First-principles data

| crystal | space group | case | theory | VBM depth below vacuum [eV] |
|---|---|---|---|---|
| trigonal Li₃AcBi₂(112̄0) slab | No. 164 | slab thickness = 7.1 Å | GGA-PBEsol | 3.89 |
| monoclinic beryllium diphosphide (BeP₂) | No. 14 | (001) face, slab thickness = 10.3 Å | HSE | 5.58 |
| tetragonal NaMg₂AlS₄(100) slab | No. 121 | slab thickness = 9.0 Å | r²SCAN | 6.20 |
| trigonal MgZn₂N₂(101̄1) slab | No. 164 | slab thickness = 12.8 Å | optPBE-vdW | 4.01 |
| perovskite zinc metagermanate(100) slab | No. 62 | slab thickness = 5.1 Å | vdW-DF-C09 | 6.19 |
| K2NiF4-type Ba₂ZrO₄(100) slab | - | slab thickness = 8.3 Å | HSE | 4.61 |
| tetragonal CuCd₂InS₄(100) slab | No. 121 | slab thickness = 14.1 Å | vdW-DF2 | 5.27 |
| rhombohedral Cd₂Zn₂S₃Te(112̄0) slab | No. 160 | slab thickness = 6.1 Å | GAM | 5.60 |